Calculated properties

At the r²SCAN level, a (100)-oriented VIr8Ni2 surface (#12) (t_film = 19.5 Å) shows an E_surf of 2.76 J/m².
At the HSE06 level, a (010)-oriented Au3GaSn surface (#11) (t_film = 4.2 Å) (remark: doubtful: it includes the strain energy of another functional's geometry) shows an E_surf of 0.60 J/m².